monoclinic Al4Ga4N7P (Cm), neutral vacant nitrogen site (site 7 of 7), 32-atom cell / rMS-RPBEl / M_tot per cell: 0.936 μB / largest local spin magnetic moment μ_spin: 0.092 μB
PtCoGe (P3m1), neutral Co vacancy (4-fold site), 36-atom cell / DFT (PBEsol) (remark: doubtful) / M_tot per cell: 0.346 μB
cotunnite HfO2 (Pnma), W substituting for Hf, 1 in 8 / r2SCAN+rVV10 / M_tot per cell: 2 μB / largest local spin magnetic moment μ_spin: 1.021 μB
LiC2H3O5 (P1), N substituting for O (site 4 of 5), 1 in 20 / SOGGA / M_tot per cell: 1 μB / largest local spin magnetic moment μ_spin: 0.277 μB
trigonal Mg2O4Si (P-3m1), tantalum-for-magnesium substitution (site 1 of 2), 1 in 8 / DFT (PBEsol) / M_tot per cell: 2.932 μB
rhombohedral gallium aluminum phosphide GaAl5P6 (R3), neutral vacant gallium site, 48-atom cell / WC / M_tot per cell: 2.976 μB / largest local spin magnetic moment μ_spin: 0.217 μB
Li2SiTeO6 (R3), neutral Si vacancy, 70-atom cell / r2SCAN meta-GGA / M_tot per cell: 4 μB / largest local spin magnetic moment μ_spin: 0.652 μB
Cu (Fm-3m), Mo substituting for Cu, 1 in 27 / r2SCAN meta-GGA (remark: doubtful) / M_tot per cell: 2.917 μB / largest local spin magnetic moment μ_spin: 1.506 μB
monoclinic CsO8P2Ta (C2/m), germanium-for-phosphorus substitution, 1 in 6 / DFT (PBEsol) / M_tot per cell: 1 μB / largest local spin magnetic moment μ_spin: 0.341 μB
λ-MnO2, iron-for-manganese substitution, 1 in 8 / r2SCAN+rVV10 (remark: not the ground state) / M_tot per cell: 23 μB / largest local spin magnetic moment μ_spin: 2.692 μB
trigonal rubidium magnesium chromium fluoride RbMgCrF6 (P312), potassium-for-rubidium substitution, 25% K / r2SCAN meta-GGA / M_tot per cell: 12 μB / largest local spin magnetic moment μ_spin: 2.555 μB
orthorhombic GeO2 (Ama2), indium-for-germanium substitution, 1 in 12 / r2SCAN meta-GGA / M_tot per cell: 1 μB / largest local spin magnetic moment μ_spin: 0.698 μB
tetragonal yttrium uranium oxide YUO4 (I4_1/amd), protactinium-for-uranium substitution, 1 in 4 / DFT (PBEsol) / M_tot per cell: 3 μB / largest local spin magnetic moment μ_spin: 0.936 μB
MgSnN2 (I-42d), Ga substituting for Sn, 1 in 8 / B3LYP (remark: doubtful) / M_tot per cell: 1 μB
monoclinic ordered HfS0.25Se1.75 (Pm), niobium-for-hafnium substitution (site 3 of 4), 1 in 8 / rVV10 (remark: doubtful) / M_tot per cell: 1 μB / largest local spin magnetic moment μ_spin: 0.588 μB
wurtzite BeO, platinum-for-beryllium substitution, 1 in 18 / TPSS / M_tot per cell: 2 μB / largest local spin magnetic moment μ_spin: 0.911 μB